Q: What does r²SCAN give for an Al1 K1 S2(001) slab (No. 15) (slab thickness = 10.1 Å)?
A: The specific surface energy is 0.57 J/m2.

Q: What does GGA-PBEsol give for the (110) surface of Sc2FeIn (P4/mmm) (6.7 Å film)?
A: The specific surface energy is 1.62 J/m2.

Task: estimate the GGA-PBEsol result for an Ag1 F6 K1(11-20) slab (No. 166) (slab thickness = 7.7 Å).
Answer: specific surface energy 0.05 J/m2

Task: estimate the r2SCAN+rVV10+SOC result for a Ca2 Mg1 Pt2(100) slab (No. 71) (slab thickness = 8.6 Å) (remark: doubtful: it includes the strain energy of another functional's geometry).
Answer: specific surface energy 1.21 J/m2

Task: estimate the r2SCAN+rVV10 result for a Ni1 Pt3(110) slab (No. 47) (slab thickness = 8.8 Å) (remark: doubtful: it includes the strain energy of another functional's geometry).
Answer: specific surface energy 2.05 J/m2

Q: What does PBEsol+D3(BJ) give for a Ca1 Sb1(10-10) slab (No. 194) (slab thickness = 4.1 Å) (remark: doubtful: it includes the strain energy of another functional's geometry)?
A: The specific surface energy is 0.82 J/m2.

Task: estimate the HSE result for the (110) surface of Y3Au4Ga2 (C2/m) (8.2 Å film) (remark: doubtful: it includes the strain energy of another functional's geometry).
Answer: specific surface energy 1.39 J/m2

Q: What does MS-B86bl give for the (10-10) surface of Ti3Nb3Ge2Si (P-62m) (5.9 Å film) (remark: doubtful: it includes the strain energy of another functional's geometry)?
A: The specific surface energy is 2.36 J/m2.

Q: What does GGA-PBEsol give for the (100) surface of Ni5Sn (Cmmm) (7.3 Å film)?
A: The specific surface energy is 2.13 J/m2.

Q: What does r2SCAN+SOC give for a Pd4 W1(001) slab (No. 87) (slab thickness = 5.7 Å) (remark: doubtful: it includes the strain energy of another functional's geometry)?
A: The specific surface energy is 2.26 J/m2.

Q: What does r2SCAN+SOC give for a Hf1 Ir2 Mg1(110) slab (No. 123) (slab thickness = 6.8 Å) (remark: doubtful: it includes the strain energy of another functional's geometry)?
A: The specific surface energy is 2.17 J/m2.

Task: estimate the GGA-PBEsol result for a Co1 Pt4(110) slab (No. 87) (slab thickness = 12.9 Å).
Answer: specific surface energy 2.57 J/m2

Task: estimate the HISS result for a Ca1 In1 Mg1(100) slab (No. 129) (slab thickness = 13.3 Å) (remark: doubtful: it includes the strain energy of another functional's geometry).
Answer: specific surface energy 0.76 J/m2

Q: What does HSE give for an Al1 Ta1 Ti1 W1(110) slab (No. 99) (slab thickness = 9.2 Å) (remark: doubtful: it includes the strain energy of another functional's geometry)?
A: The specific surface energy is 2.55 J/m2.

Q: What does HSE give for the (010) surface of MnPt5 (Cmmm) (11.7 Å film) (remark: doubtful: it includes the strain energy of another functional's geometry)?
A: The specific surface energy is 1.90 J/m2.

Task: estimate the HSE12 result for the (100) surface of SnTaO3 (C2) (7.7 Å film) (remark: doubtful: it includes the strain energy of another functional's geometry).
Answer: specific surface energy 0.74 J/m2